Simulation summary

[GGA-PBE] monoclinic indium gallium phosphide InGaP2 (space group Cm), -0.75% [100] uniaxial strain: cell volume per atom = 23.5 A^3/atom
[GGA-PBEsol] monoclinic GeSiO4 (space group P21/c), +1% axial strain along [010] at fixed cross-section: computed minimum vertical band gap = 2.894 eV